Computed values

AlGaO2 (Imm2)
functional: MACE-MPA-0 (machine-learned potential)
remark: doubtful: it relaxed to a cell whose proportions differ from the given one's by over 8%
energy relative to the composition-weighted average of GaO and AlO in their Immm forms: -39.82 meV per atom